Computed values

FeCo₄Ga (#12) was studied in DFT (r2SCAN), where its formation energy equals -0.11 eV/atom. Within r²SCAN's bands fitted to HSE06's (with spin-orbit coupling), ordered Cd₀.₅Zn₀.₅Te (#122) is found to have a band gap of the bands used, in HSE06 with spin-orbit coupling of 1.50 eV. A (101̄4)-oriented surface of SrCu₄As₂ (#166) was studied in r²SCAN+rVV10, where its work function equals 3.81 eV. Within r²SCAN+rVV10, BaPd₂As₂ (#123) is found to have a plasma frequency along a of 4.69 eV, a plasma frequency along b of 4.69 eV, a plasma frequency along c of 3.03 eV and a highest plasma frequency of any direction of 4.69 eV. ordered Mg₀.₅Hg₀.₅Se (#122) was studied in HSEsol, where its formation energy equals -0.85 eV/atom. Within DFT (r2SCAN), Zr₃NbC₄ (#221) is found to have a volume of 12.6 Å³/atom. Within r²SCAN+rVV10, the (103) surface of MnIr2 (I4/mmm) is found to have a work function of 5.27 eV. Ni₇Al (#139) (gap: HSE06) was studied in Meep, on PBEsol, where its mask's difference in best focus between two pitches equals 9.8 nm and its contrast of the mask's dense lines equals 93.8 %. Within Boltzmann equation in r²SCAN, stillwellite-type SrBPO₅ is found to have a share of the lattice thermal conductivity that is tunnelling between modes at 300 K by the Boltzmann equation in r2SCAN of 30.83 %, a ratio of the best direction's lattice thermal conductivity to the worst's at 300 K by the Boltzmann equation in r2SCAN of 3.37, a lattice thermal conductivity in its worst direction at 300 K by the Boltzmann equation in r2SCAN of 0.98 W/(m K), a mean width of the phonons, as a share of their frequency, at 300 K by the Boltzmann equation in r2SCAN of 4.35 % and a mean lattice thermal conductivity in r2SCAN at 300 K of 1.76 W/(m K). In₄SbS₃ (#139) was studied in r²SCAN+rVV10, where its density equals 6.00 g/cm³, its energy above competing phases equals 104 meV/atom, its cohesive energy equals 3.30 eV/atom and its states at Fermi level equals 0.35 per eV per atom. Within r²SCAN, from the optical spectrum, HfTiN (#65) is found to have a plasma energy of the free electrons of 3.81 eV. Ba₂RhAu (#194) was studied in r²SCAN+rVV10, from the Fermi surface, where its mean plasma frequency equals 1.94 eV. A (0001)-oriented surface of LiGe₃SbTe₅ (#160) was studied in r²SCAN+rVV10, where its surface energy equals 0.40 J/m2. BaZn₂(AsO₄)₂ (#14) was studied in Boltzmann equation in r²SCAN, where its share of the lattice thermal conductivity that is tunnelling between modes at 300 K by the Boltzmann equation in r2SCAN equals 29.61 % and its mean width of the phonons, as a share of their frequency, at 300 K by the Boltzmann equation in r2SCAN equals 4.34 %. Within DFT (r2SCAN), VCoB₃ (#63) is found to have a bulk modulus of 307 GPa. Within DFT (r2SCAN), Nb₄GaB (#63) (spin-orbit: if heavy) is found to have a logarithmic mean energy of the phonons that couple of 19.8 meV, a London penetration depth without defects in r2SCAN, with any correction for spin-orbit coupling of 73 nm, a coherence length without defects in r2SCAN, with any correction for spin-orbit coupling of 382 nm and a product of λ and the phonons' mean square energy in r2SCAN, with any correction for spin-orbit coupling of 257 meV².